First-principles data

Calculations on CaMgLa₂ (110) (#99) (10.4 Å film) with MACE-MPA-0 (machine-learned potential) yield a surface energy per unit area of 0.60 J/m2. With hybrid DFT (HSE06), we obtain for La2O3-type U₂N₃ an electronic DOS in a window of about ±0.2 eV centered on the Fermi energy of 0.279 states/eV per atom, a spin polarization around the Fermi energy of 100 % and a maximum atom-resolved spin moment of 1.253 μ_B.